DFT results

Q: What does r2SCAN give for t-Hf0.5Zr0.5O2:Ni (P42/nmc) with 6.25% Ni on the cation sublattice and 3.12% charge-compensating V_O on the O sublattice (stress-free, one quasi-random Hf15Zr15Ni2O62 cell) (remark: not checked against measurements; the tetragonal cell has distorted in this method)?
A: The shortest pseudocubic lattice parameter is 5.082 Å, the intermediate axis length of the pseudocubic unit cell is 5.086 Å and the longest pseudocubic lattice parameter is 5.171 Å.

Task: estimate the r2SCAN result for wurtzite GaN with Lu on 16.7% of the cation sites ((0001) film at -3% biaxial strain, one quasi-random Ga40Lu8N48 cell, uniform polarization reversal through the layered hexagonal structure) (remark: not checked against measurements).
Answer: ferroelectric switching energy barrier 555.7 meV per formula unit, ΔE(reversed − initial), same dopant site occupancy 2.5 meV per formula unit and spontaneous polarization Ps (half the switched charge along c) 136.0 μC/cm²

Q: What does ωB97X-D3(BJ) give for the gas-phase reaction Hf(CH3O)3Cp + Si(OH)2(OSiH3)2 → Hf(OSi(OH)(OSiH3)2)(CH3O)3 + CpH (second reactant: a molecular model of a geminal silanol; surface modeled: silica)?
A: The Hf–C bond distance (reacting bond, first reactant) is 2.51 Å, the MBO(Hf–C) for the reacting bond in the first reactant is 1.56, the Hirshfeld stockholder charge of the first reactant's hafnium atom is 0.73 e, the length of the reacting H–O bond in the second reactant is 0.96 Å and the H-O Mayer BO (reacting bond, reactant 2) is 0.93.

Task: estimate the r2SCAN-D4//ωB97X-D3(BJ) result for the gas-phase ion-pair formation e⁻ + CFClBr2 → CClBr2⁺ + F⁻ + e⁻ (remark: not checked against measurements).
Answer: thermodynamic threshold energy at 0 K 8.91 eV

Q: What does PBEsol ΔSCF on r2SCAN+rVV10 geometries give for a C atom (in C8H24N4Ta; bonded to 3 H and N; one of 8 alike) of the adsorbed product of the step O-H* + Ta(NMe2)5 → O-Ta(NMe2)4* + HNMe2 on hydroxylated (0001) surface of α-Al2O3 with a bridging OH density of 15.3 nm⁻² (coverage 0.73 per nm²) (remark: its lab check passed, but had no case like this; the product may have lower forms)?
A: The C 1s core-level binding energy (CLBE, from the surface's pre-adsorption vacuum level, aligned to one measured peak) is 289.41 eV.

Q: What does unimolecular rate theory on ωB97M(2)//PBE0-D3(BJ) give for gaseous P(CH3)3 (10 Pa in 100 Pa of N2) (remark: the same calculation in ωB97M-V missed its lab check on main-group rates)?
A: The log10 of an upper bound on the summed rates of all one-step unimolecular decomposition channels in s⁻¹ at 100 °C is -25.0, the log10 of an upper bound on the summed rates of all one-step unimolecular decomposition channels in s⁻¹ at 200 °C is -15.7, the log10 of an upper bound on the summed rates of all one-step unimolecular decomposition channels in s⁻¹ at 300 °C is -9.7, the log10 of an upper bound on the summed rates of all one-step unimolecular decomposition channels in s⁻¹ at 400 °C is -5.5 and the temperature at which the upper bound on the total single-step unimolecular decomposition rate constant reaches 0.01 s⁻¹ is 515 °C.

Task: estimate the rev-vdW-DF2 result for Nb substituting for one Sc atom at a depth of 0.2 Å in Al/Sc-terminated Al3Sc(111) (remark: this method missed its lab check on pure metals; run without spin, though it may be magnetic).
Answer: Nb_Sc defect formation energy with chemical potentials from solid Nb and solid Sc 0.26 eV and energy change on moving the impurity to this site from an equivalent site 4.9 Å below the surface -0.34 eV

Q: What does optB86b-vdW give for monolayer ZrS2 on a polar monolayer of α-In2Se3-type Ga2Se3 (1×1 on 1×1 cells, the polar layer strained to fit, as the polar layer's dipole switches from away from ZrS2 to toward it) (remark: not checked against measurements; rough, as the gap is nearly or fully closed)?
A: The (E_final − E_initial)/A is -1.19 meV Å⁻², the change in the valence band discontinuity ΔEv (ZrS2 minus polar layer) is -0.415 eV, the change in the ZrS2 conduction band edge measured from the polar layer's conduction band edge is -0.414 eV and the average ESP shift at ZrS2 sites relative to polar-layer sites is 0.441 V.